Simulation summary

Li2Pt2Ti2O9 (space group P-3c1, no. 165), face: (0 0 1) | r2SCAN | contribution of {0001} to the surface area of the equilibrium crystal shape (ECS): 68 %
Mg2BN2F (space group P-6m2, no. 187), face: (0 0 1) | r2SCAN+rVV10 | contribution of {0001} to the surface area of the equilibrium crystal shape (ECS): 36 %
ScTe (space group P63/mmc) | r2SCAN+rVV10 | contribution of {0001} to the surface area of the equilibrium crystal shape (ECS): 0.0 %
Hf2S (space group P63/mmc), face: (0 0 1) | r2SCAN | contribution of {0001} to the surface area of the equilibrium crystal shape (ECS): 23 %
Sc4AlN3 (space group P63/mmc, no. 194) | r2SCAN | contribution of {0001} to the surface area of the equilibrium crystal shape (ECS): 13 %
Ba2Sr3Sb3 (space group P63/mcm, no. 193), face: (0 0 1) | r2SCAN+rVV10 | contribution of {0001} to the surface area of the equilibrium crystal shape (ECS): 7 %
KNa2LaPd6B2 (space group R3m, no. 160) | r2SCAN | contribution of {0001} to the surface area of the equilibrium crystal shape (ECS): 44 %
MgBe2N2 (space group P-3m1), face: (0 0 1) | r2SCAN | contribution of {0001} to the surface area of the equilibrium crystal shape (ECS): 12 %
Zr6AuSn2 (space group P-62m, no. 189), face: (0 0 1) | r2SCAN+rVV10 | contribution of {0001} to the surface area of the equilibrium crystal shape (ECS): 3 %
CuTaW3S8 (space group P63/mmc, no. 194), face: (0 0 1) | r2SCAN | contribution of {0001} to the surface area of the equilibrium crystal shape (ECS): 64 %
Tm2Fe2Br (space group P63/mmc, no. 194) | r2SCAN | contribution of {0001} to the surface area of the equilibrium crystal shape (ECS): 56 %
Na2LiSi3B3 (space group P63/mcm, no. 193), face: (0 0 1) | r2SCAN | contribution of {0001} to the surface area of the equilibrium crystal shape (ECS): 40 %
YI (space group P-6m2), face: (0 0 1) | r2SCAN (remark: with most of the surface rearranged) | contribution of {0001} to the surface area of the equilibrium crystal shape (ECS): 27 %
CoSn8 (space group P-62m, no. 189) | r2SCAN+rVV10 | contribution of {0001} to the surface area of the equilibrium crystal shape (ECS): 8 %